Q: What does PET-MAD-S 1.6 (machine-learned potential) give for Ga$_4$Rh$_2$IrSr (R$\bar{3}$m)?
A: The minimum optical phonon frequency ω$_{min}$ at the Γ point (imaginary modes negative) is 81.40 cm^-1.